First-principles data

Within r2SCAN, Os7 Re1 [P-6m2] is found to have a density of 22.32 g/cm³, a mean distance to the nearest neighbour of 2.677 Å, a lattice constant a of 5.490 Å, a lattice constant c of 4.326 Å, a mean distance from Re to its 12 nearest neighbours of 2.716 Å and a mean distance from Os to its 12 nearest neighbours of 2.713 Å.

Bi1 F3 Fr2 H3 Rb1 [Fmm2] was studied in PET-MAD-S 1.6 (machine-learned potential) (remark: doubtful: the cell and its end members may not have kept one structure), where its energy of mixing from Fr2RbBiF6 and Fr2RbBiH6 in the Fm-3m structure equals 9.003 meV/atom.

GaY2BP4 [Pm] was studied in LAK, where its density of states within about 0.2 eV of the Fermi level equals 0.148 states/eV per atom.

Within HSE06, Al4 As4 In1 Sb1 [Imm2] is found to have a calculated band gap of 1.62 eV.

Ir1 Ni1 Rh1 Ta1 [Pmmm] (cell parameters taken from HfIrRhNi) was studied in r2SCAN+rVV10, where its density of states within about 0.2 eV of the Fermi level equals 0.426 states/eV per atom, its mean Fermi velocity equals 3.947 10⁵ m/s, its spin polarisation near the Fermi level equals -38.91 % and its largest spin moment on one atom equals 0.467 μB.

GaIn4As3P2 [R3m] was studied in SG4 (remark: without LO-TO splitting), where its highest zone-center phonon equals 320 cm-1.

Ag1 Si2 Sr1 Zn1 [I-4m2] was studied in r2SCAN, where its formation energy equals -0.35 eV/atom.

Within MACE-MPA-0 (machine-learned potential), B1 C2 Mg2 [I4/mmm] is found to have a volume of 11.7 Å³/atom.